Computed values

monoclinic HfO2, Os_Hf, net spin moment: 0 μB for charge -2, 1 μB for charge -3 by DD-r2SCAN (remark: a lower electronic state was found; one charge is never the lowest (negative U); one vibration describes it poorly; from an extrapolated curve; such barriers missed their lab check, and real ones can be far lower) -> activation barrier for capture of an electron at charge -2, Marcus model 0.22 eV
4H-SiC, As_Si-Vac_C, at the h site of Si and the k site of C, spin moment 0 μB in charge state +3 and 1 μB in charge state +2 by HSE06 (remark: the pair isn't bound at some charges; such barriers missed their lab check, and real ones can be far lower) -> activation barrier for capture of an electron at charge +3, Marcus model 1.65 eV, ΔE_b for hole capture, q = +2 (classical, from potential energy curves along the configuration coordinate) 0.03 eV, nonradiative hole capture barrier in the Marcus approximation, charge state +2 before capture 0.03 eV
Si, Ti_i, net spin moment: 3 μB for charge +1, 2 μB for charge 0 by DD-r2SCAN (remark: this level is far from its measurements; such barriers missed their lab check, and real ones can be far lower) -> activation barrier for capture of an electron at charge +1, Marcus model 0.06 eV
α-quartz SiO2 in P3_221, Sb_Si, net spin moment: 0 μB for charge +1, 1 μB for charge 0 by HISS (remark: other motions may carry the capture; one vibration describes it poorly; such barriers missed their lab check, and real ones can be far lower) -> activation barrier for capture of an electron at charge +1, Marcus model 0.66 eV
GaN, Ag_Ga, net spin moment: 2 μB for charge 0, 1 μB for charge -1 by r²SCAN (remark: such barriers missed their lab check, and real ones can be far lower) -> activation barrier for capture of an electron at charge 0, Marcus model 0.94 eV, nonradiative hole capture barrier in the Marcus approximation, charge state -1 before capture 0.21 eV
monoclinic ZrO2, Cr_Zr, net spin moment: 2 μB for charge 0, 3 μB for charge -1 by r²SCAN (remark: the host also self-traps holes; such barriers missed their lab check, and real ones can be far lower) -> nonradiative hole capture barrier in the Marcus approximation, charge state -1 before capture 0.01 eV
β-Si3N4 in P63/m, Ag on Si's site, net spin 2 μB at charge -1 and 1 μB at charge -2 by HISS (remark: such barriers missed their lab check, and real ones can be far lower) -> nonradiative hole capture barrier in the Marcus approximation, charge state -2 before capture 0.95 eV